Au2AgIn2Sn (space group P-4m2, no. 115), under biaxial strain of -2.25% in the (001) plane, other dimensions fixed | PET-OMAD-S (machine-learned potential) | energy relative to the unstrained structure: 11.88 meV per atom | mean in-plane stress σ∥ (positive = tensile): -3.990 GPa
tristrontium aluminate (space group I4/mmm, no. 139), under biaxial strain of +1.6% in the (001) plane, other dimensions fixed | rigid-ion Morse (force field) | energy relative to the unstrained structure: 6.155 meV per atom | mean in-plane stress σ∥ (positive = tensile): 4.529 GPa